Simulation summary

With r2SCAN, we obtain for LaCu₅Ag in Pnma a La 5d electron count per atom (filled states) of 2.6, an EF-referenced center of mass of the occupied La 5d partial DOS of -2.67 eV, a La 4f electron count per atom (filled states) of 0.2, an EF-referenced center of mass of the occupied La 4f partial DOS of -2.25 eV, a Cu 3d electron count per atom (filled states) of 9.8 and an EF-referenced center of mass of the occupied Cu 3d partial DOS of -2.99 eV.